Simulation summary

ZrN (space group Fm-3m), pure shear stress on the (111) plane in the [-1-12] direction
functional: DFT (r2SCAN)
remark: this method missed its lab check; in r2SCAN an instability sets in before the peak
ideal shear strength τ_max (first peak of true stress vs. strain): 26.4 GPa
ratio of ideal shear strength to shear modulus: 0.154

adsorbate-free Co(0001), surface Co atom (bonded to 9 Co, and to C and W of the adsorbate; level with the adsorbate-free surface's top heavy atom) beside the adsorbed product of the step W(CO)5* → W(CO)4* + CO* (earlier: W(CO)6 dissociates at its bond to CO), θ = 1.19 nm⁻²
functional: RPBE ΔSCF on r²SCAN+rVV10 geometries
remark: its lab check passed, but had no case like this; the product may have lower forms; about the mean of a spin-split line
Co 2p3/2 core-level shift with respect to the substrate line: 0.03 eV

TaN (space group P-6m2), Ga-for-Ta substitution (Ga_{Ta})
functional: PBEsol on r²SCAN geometries
remark: not checked against measurements
solution energy of Ga relative to bulk Ga and bulk Ta: 3.99 eV

TS1 for aqueous HCl cleavage of the Ti-N bond in TiF₃-NHTi(OH)₃, a cluster for the oxidised Ti nitride surface, 3 further explicit waters, etchant at 1 mol/L, its parts already together, a path on which the metal first binds the new group; at this point: Ti-Cl forms
functional: B3LYP-D4/C-PCM
length of the Ti–N bond to the leaving group: 2.199 Å
imaginary-mode frequency νi (magnitude): 51 cm⁻¹
Ti···Cl distance for the bond being formed: 2.977 Å
∠(incoming group···central atom–leaving group): 101 degrees

interstitial H near the interface of Si3N4 on the polar faces of Al0.25Ga0.75N, 2.0 Å into the Al0.25Ga0.75N from interface 2, the N face, (000-1), of Al0.25Ga0.75N against Si3N4, bonded to 1 N at charge +1, bonded to 3 Al at charge -1
functional: HISS
remark: one site in one model; one charge is only metastable; the same calculation in HSE06 missed its lab check
E(+1/0) − EV, with EV of Al₀.₂₅Ga₀.₇₅N: 5.09 eV

Cu_3 on the (101) face of α-cristobalite SiO₂, single silanol number 4.9 OH/nm², minimum-energy configuration found, non-reacted with the surface
functional: DFT-PBEsol
remark: the same calculation in r2SCAN+rVV10 missed its lab check; may include a change of the surface itself; the intact adatom is only metastable
binding energy per atom relative to isolated adatoms (positive = bound): 1.22 eV
detachment energy of one atom to an isolated adatom: 1.22 eV

Ni (space group Fm-3m), B-steps, running along a close-packed direction with triangular microfacets, on the (111) surface, no reconstruction, monolayer-high
functional: r²SCAN+rVV10 on rescaled PBEsol geometries
remark: this method missed its lab check
isolated-ledge energy per unit length extrapolated from vicinal surfaces with 4.9–13.4 Å wide terraces: 170.7 meV/Å

a free-standing (-111) film of 6 cation layers cut from monoclinic (P21/c) HfO2, with 2 H2O taken up on each face, doped with 2 Y for Hf and 1 O vacancy per 44 Å² cell, dopants in the outermost cation layer
functional: one-shot HSE06 on r²SCAN+rVV10 orbitals and geometries
remark: the same calculation in r2SCAN+rVV10 missed its lab check; includes a lasting rearrangement of the host
energy change on moving Y from the middle of the film to this layer (negative if favorable): -0.945 eV per Y

amorphous porous organosilicate (SiCOH) with a 2:3 molar ratio of methyl groups to silicon (Si₂₇C₁₈O₄₅H₅₄ structural model), one NO molecule, at the bottleneck of one simulation cell, centered 2.66 Å from the nearest atom of the unperturbed glass, shortest guest–host contact N···H 2.71 Å
functional: r²SCAN+rVV10
remark: not checked against measurements; the glass is a bond-switching model; the search can miss sites where the gas takes an electron or reacts; the top is approximate, as no saddle converged
permeation energy barrier ΔE_perm (top of the easiest pathway through the glass, with the free gas as zero): -0.19 eV
diffusion activation energy ED (maximum along the most favourable pathway through the glass, measured from the most stable site): 0.06 eV
zero-point energy (ZPE) correction to the energy barrier for permeation: 0.01 eV

O-vacancy defect near the interface between HfO₂ and Ge(001), 0.4 Å into the amorphous HfO2 from interface 1, the upper (001) face of Ge against HfO2, at a site bonded to 2 Ge + 1 Hf
functional: TASK
remark: one site in one model; shallow levels aren't counted
charge state of lowest formation energy over the whole Ge band gap: 0.00 e

SiO₂/Al₀.₂₅Ga₀.₇₅N stack with interfaces on the polar Al₀.₂₅Ga₀.₇₅N faces, N atom (bonded to 1 Al at 1.80 Å and 3 Ga at 1.90 to 1.96 Å; 1.9 Å from the defect's centre; 1.6 Å into the Al0.25Ga0.75N from the interface at the metal face (0001) of Al0.25Ga0.75N) at a Ga dangling bond (backed by three N) (charge +1; 0.7 Å into the Al0.25Ga0.75N from the interface at the metal face (0001) of Al0.25Ga0.75N) in a stack
functional: HSE06 ΔSCF
remark: atoms' shifts narrowly missed their lab check; one small model of the interface
N 1s CLS vs. the mean BE in the defect-free Al₀.₂₅Ga₀.₇₅N interior: 0.35 eV

one Nb atom on free-standing monolayer 1H-WSe2 with O in place of one Se of the upper face
functional: RPBE on r²SCAN+rVV10 geometries
remark: the same calculation in r2SCAN+rVV10 missed its lab check; at its deepest site the atom has taken the place of one W, which it pushed off; a lower state that displaces an atom of the sheet isn't counted
depth of the deepest binding site below the free-atom energy (positive if bound): 2.46 eV
lowest-energy-site energy with respect to an adatom on the pristine monolayer: -1.24 eV